Hf_i in amorphous TiSi (largest interstitial voids as initial sites, relaxed, arithmetic mean over sites) was studied in PBEsol on r²SCAN geometries (remark: the same calculation in r2SCAN missed its lab check; a learned potential made the glass; single hops understate the barrier to diffusion), where its lowest barrier for a single hop equals 2.03 eV and its solution energy at the saddle point of the lowest-barrier hop, relative to bulk Hf equals 1.86 eV.
Within DFT-r2SCAN, Pd_i in amorphous W2C (largest interstitial voids as initial sites, relaxed, arithmetic mean over sites) (remark: this method missed its lab check; a learned potential made the glass; the glass settled further at some sites; single hops understate the barrier to diffusion) is found to have a lowest barrier for a single hop of 2.03 eV.
Within DFT-r2SCAN, Bi_i in amorphous TaC (largest interstitial voids as initial sites, relaxed, arithmetic mean over sites) (remark: this method missed its lab check; a learned potential made the glass; the glass settled further at some sites; single hops understate the barrier to diffusion) is found to have a lowest barrier for a single hop of 2.82 eV and a solution energy at the saddle point of the lowest-barrier hop, relative to bulk Bi of 5.28 eV.
Within RPBE on r²SCAN geometries, an extra Na atom in amorphous WSi2 (relaxed from the largest voids, mean over sites) (remark: the same calculation in r2SCAN missed its lab check; a learned potential made the glass; some hops end in hardly any well; other atoms move most in some hops; single hops understate the barrier to diffusion) is found to have a lowest barrier for a single hop of 1.78 eV and a solution energy at the saddle point of the lowest-barrier hop, relative to bulk Na of 2.79 eV.
Within PBEsol on r²SCAN geometries, Au_i in amorphous Ta39Al14N47 (largest interstitial voids as initial sites, relaxed, arithmetic mean over sites) (remark: the same calculation in r2SCAN missed its lab check; a learned potential made the glass; single hops understate the barrier to diffusion) is found to have a lowest barrier for a single hop of 1.47 eV and a solution energy at the saddle point of the lowest-barrier hop, relative to bulk Au of 3.12 eV.
an extra Nb atom in amorphous Ru50Ti50 (relaxed from the largest voids, mean over sites) was studied in DFT-r2SCAN (remark: this method missed its lab check; a learned potential made the glass; single hops understate the barrier to diffusion), where its lowest barrier for a single hop equals 1.32 eV.
Nb_i in amorphous Ru37Ta37N26 (largest interstitial voids as initial sites, relaxed, arithmetic mean over sites) was studied in DFT-r2SCAN (remark: this method missed its lab check; a learned potential made the glass; single hops understate the barrier to diffusion), where its lowest barrier for a single hop equals 1.76 eV and its solution energy at the saddle point of the lowest-barrier hop, relative to bulk Nb equals 1.88 eV.
Within PBEsol on r²SCAN geometries, an extra V atom in amorphous Ti35Al15N50 (relaxed from the largest voids, mean over sites) (remark: the same calculation in r2SCAN missed its lab check; a learned potential made the glass; a lower path may be missing; other atoms move most in some hops; single hops understate the barrier to diffusion) is found to have a lowest barrier for a single hop of 1.67 eV and a solution energy at the saddle point of the lowest-barrier hop, relative to bulk V of 1.59 eV.
Ta_i in amorphous Pd80Si20 (largest interstitial voids as initial sites, relaxed, arithmetic mean over sites) was studied in RPBE on r²SCAN geometries (remark: the same calculation in r2SCAN missed its lab check; a learned potential made the glass; other atoms move most in some hops; single hops understate the barrier to diffusion), where its lowest barrier for a single hop equals 0.87 eV.
Within RPBE on r²SCAN geometries, B_i in amorphous Ti42Si8N50 (largest interstitial voids as initial sites, relaxed, arithmetic mean over sites) (remark: the same calculation in r2SCAN missed its lab check; a learned potential made the glass; other atoms move most in some hops; some hops don't start from their lowest state; single hops understate the barrier to diffusion) is found to have a lowest barrier for a single hop of 1.23 eV and a solution energy at the saddle point of the lowest-barrier hop, relative to bulk B of 1.51 eV.
an extra Y atom in amorphous Pd80Si20 (relaxed from the largest voids, mean over sites) was studied in RPBE on r²SCAN geometries (remark: the same calculation in r2SCAN missed its lab check; a learned potential made the glass; single hops understate the barrier to diffusion), where its lowest barrier for a single hop equals 0.82 eV.
Within PBEsol on r²SCAN geometries, Ge_i in amorphous W4N (largest interstitial voids as initial sites, relaxed, arithmetic mean over sites) (remark: the same calculation in r2SCAN missed its lab check; a learned potential made the glass; some hops end in hardly any well; other atoms move most in some hops; single hops understate the barrier to diffusion) is found to have a lowest barrier for a single hop of 2.04 eV and a solution energy at the saddle point of the lowest-barrier hop, relative to bulk Ge of 2.36 eV.